Simulation summary

formula; space group; method; remark; formation energy [eV/atom]
Ta2Ti3CN4; P3m1; DFT-r2SCAN; -; -1.25
Co2RuSn; Fm-3m; rMS-RPBEl; -; 0.07
TaTiNb4Si4; P4/m; MS1; -; -0.63
Hf5ZrC; Cm; PET-MAD-S 1.6 (machine-learned potential); -; -0.28
Ni2CuIn; P4/mmm; DFT (LDA); -; -0.11
Ni5Cu; P4/mmm; DFT-r2SCAN; -; 0.02
BeZn4S3Te2; R3m; r2SCAN+D3(BJ); -; -0.72
SrCuSF; P4/nmm; DFT-r2SCAN; -; -2.32
NaAlS2; R3m; LAK; doubtful: it includes the strain energy of another functional's geometry; -1.36
Hf3SnSe5Te3; P3m1; DFT (LDA); doubtful: it includes the strain energy of another functional's geometry; -0.88
Hf2InC (hafnium indium carbide); R-3m; DFT-HSE06; -; -0.80
ordered Mg0.5Zn0.5Cu2; F-43m; r2SCAN+SOC; -; -0.06